Computed values

formula  symmetry  experiment  functional  result
NaTe  P21/c  -  r2SCAN+rVV10  crystallographic density Dx 4.31 g cm⁻³; decomposition energy ΔEd (compound minus competing phases) 24 meV atom⁻¹; E_coh 2.65 eV atom⁻¹
FeTaB  P-62m, No. 189  -  GGA-PBE  crystallographic density Dx 12.45 g cm⁻³; decomposition energy ΔEd (compound minus competing phases) -38 meV atom⁻¹; E_coh 7.07 eV atom⁻¹; N(EF) 0.59 per eV per atom
SrNa₄SI₄  P4₂/m, No. 84  -  r2SCAN meta-GGA  crystallographic density Dx 3.70 g cm⁻³; decomposition energy ΔEd (compound minus competing phases) 35 meV atom⁻¹; E_coh 3.05 eV atom⁻¹
Ba₂Cs₃As₂I  C2/c, No. 15  -  GGA-PBE  crystallographic density Dx 3.51 g cm⁻³; decomposition energy ΔEd (compound minus competing phases) 58 meV atom⁻¹; E_coh 2.56 eV atom⁻¹
Mn₂Hf₃  I4/mmm, No. 139  -  r2SCAN meta-GGA  crystallographic density Dx 11.26 g cm⁻³; decomposition energy ΔEd (compound minus competing phases) 112 meV atom⁻¹; E_coh 5.11 eV atom⁻¹; N(EF) 1.02 per eV per atom
magnesium tetrafluoroborate  P-3m1, No. 164  -  r2SCAN+rVV10  crystallographic density Dx 2.97 g cm⁻³; decomposition energy ΔEd (compound minus competing phases) 38 meV atom⁻¹; E_coh 5.23 eV atom⁻¹
SrI2  Fm-3m  SrI2 (Pbca): density 4549 kg/m³ (298 K), cohesive energy 3.23 eV per atom (heats of formation)  r2SCAN+rVV10  crystallographic density Dx 4.48 g cm⁻³; decomposition energy ΔEd (compound minus competing phases) 53 meV atom⁻¹; E_coh 3.51 eV atom⁻¹
RhFeMgS₄  Imma, No. 74  -  r2SCAN meta-GGA  crystallographic density Dx 4.05 g cm⁻³; decomposition energy ΔEd (compound minus competing phases) 69 meV atom⁻¹; E_coh 4.20 eV atom⁻¹
Mn₅O₆  C2/m, No. 12  -  r2SCAN+U  crystallographic density Dx 4.91 g cm⁻³
Rh₂BaSbAs  I4mm, No. 107  -  r2SCAN meta-GGA  crystallographic density Dx 7.72 g cm⁻³; E_coh 4.52 eV atom⁻¹; N(EF) 0.64 per eV per atom
Fe₂SmBaO₅  P4/mmm, No. 123  -  r2SCAN+U  crystallographic density Dx 6.75 g cm⁻³; decomposition energy ΔEd (compound minus competing phases) 24 meV atom⁻¹
W₈V  I4/mmm, No. 139  -  r2SCAN meta-GGA  crystallographic density Dx 17.96 g cm⁻³; decomposition energy ΔEd (compound minus competing phases) -5 meV atom⁻¹; E_coh 7.65 eV atom⁻¹; N(EF) 0.35 per eV per atom
inverse perovskite Sr₃GeO  Pnma, No. 62  -  GGA-PBE  crystallographic density Dx 4.44 g cm⁻³; decomposition energy ΔEd (compound minus competing phases) -9 meV atom⁻¹; E_coh 3.76 eV atom⁻¹
Cr₂NaO₄  C2/m, No. 12  -  GGA-PBE  crystallographic density Dx 3.87 g cm⁻³; decomposition energy ΔEd (compound minus competing phases) 29 meV atom⁻¹; E_coh 5.05 eV atom⁻¹; N(EF) 0.60 per eV per atom
GaCo₂Y₆  Immm, No. 71  -  r2SCAN meta-GGA  crystallographic density Dx 5.35 g cm⁻³; decomposition energy ΔEd (compound minus competing phases) 19 meV atom⁻¹; E_coh 4.33 eV atom⁻¹; N(EF) 0.65 per eV per atom
MoRb₂F₆  I4/mmm, No. 139  -  r2SCAN+U  crystallographic density Dx 3.87 g cm⁻³; decomposition energy ΔEd (compound minus competing phases) -29 meV atom⁻¹
lithium tungstate  I-42d, No. 122  -  GGA-PBE  crystallographic density Dx 4.75 g cm⁻³; decomposition energy ΔEd (compound minus competing phases) -45 meV atom⁻¹; E_coh 5.72 eV atom⁻¹
Fe₄CeSb₁₂ skutterudite  -  -  r2SCAN meta-GGA  crystallographic density Dx 7.95 g cm⁻³; decomposition energy ΔEd (compound minus competing phases) 47 meV atom⁻¹; E_coh 3.25 eV atom⁻¹; N(EF) 0.22 per eV per atom
K2AgBi  P63/mmc  -  r2SCAN+rVV10  crystallographic density Dx 4.89 g cm⁻³; decomposition energy ΔEd (compound minus competing phases) 70 meV atom⁻¹; E_coh 2.22 eV atom⁻¹; N(EF) 0.02 per eV per atom
Na2AgYCl6  R-3  -  r2SCAN meta-GGA  crystallographic density Dx 2.91 g cm⁻³; decomposition energy ΔEd (compound minus competing phases) 9 meV atom⁻¹; E_coh 3.71 eV atom⁻¹
RhAgRb₂Cl₆  Fm-3m, No. 225  -  r2SCAN+rVV10  crystallographic density Dx 3.99 g cm⁻³; decomposition energy ΔEd (compound minus competing phases) -7 meV atom⁻¹; E_coh 3.31 eV atom⁻¹
Al₈Fe₄Mg  I4/mmm, No. 139  -  r2SCAN meta-GGA  crystallographic density Dx 4.13 g cm⁻³; decomposition energy ΔEd (compound minus competing phases) 9 meV atom⁻¹; E_coh 4.00 eV atom⁻¹; N(EF) 0.42 per eV per atom
thallium monosulfide  Pnma, No. 62  TlS (tetragonal, I4/mcm): density 7.61 g/cm³  r2SCAN+rVV10  crystallographic density Dx 6.84 g cm⁻³; E_coh 2.99 eV atom⁻¹
SnRe₄Hf₉  P6₃/mmc, No. 194  -  r2SCAN meta-GGA  crystallographic density Dx 14.40 g cm⁻³; E_coh 6.78 eV atom⁻¹; N(EF) 0.606 per eV per atom
Fe₂Mg₃O₅  Cm, No. 8  -  r2SCAN+U  crystallographic density Dx 4.41 g cm⁻³; decomposition energy ΔEd (compound minus competing phases) 44 meV atom⁻¹; N(EF) 0.11 per eV per atom
2H-YCuO2  P63/mmc  -  r2SCAN meta-GGA  crystallographic density Dx 5.00 g cm⁻³; decomposition energy ΔEd (compound minus competing phases) 20 meV atom⁻¹; E_coh 6.02 eV atom⁻¹
L21 AlVCo₂  -  -  r2SCAN meta-GGA  crystallographic density Dx 6.95 g cm⁻³; decomposition energy ΔEd (compound minus competing phases) -81 meV atom⁻¹; E_coh 4.87 eV atom⁻¹; N(EF) 0.28 per eV per atom
ZrAgCsSe₃  Cmcm, No. 63  -  GGA-PBE  crystallographic density Dx 5.42 g cm⁻³; decomposition energy ΔEd (compound minus competing phases) 16 meV atom⁻¹; E_coh 3.95 eV atom⁻¹
Nb₃KO₄N₂  Amm2, No. 38  -  r2SCAN+rVV10  crystallographic density Dx 4.33 g cm⁻³; decomposition energy ΔEd (compound minus competing phases) 453 meV atom⁻¹; E_coh 6.08 eV atom⁻¹
AgGeI3  P3m1  -  r2SCAN+D4  crystallographic density Dx 5.21 g cm⁻³; decomposition energy ΔEd (compound minus competing phases) 54 meV atom⁻¹
Mg2TeS  I-42d  -  r2SCAN+rVV10  crystallographic density Dx 3.16 g cm⁻³; decomposition energy ΔEd (compound minus competing phases) 55 meV atom⁻¹; E_coh 3.61 eV atom⁻¹
Fe2TiAl  Fm-3m  -  r2SCAN meta-GGA  crystallographic density Dx 6.38 g cm⁻³; N(EF) 0.78 per eV per atom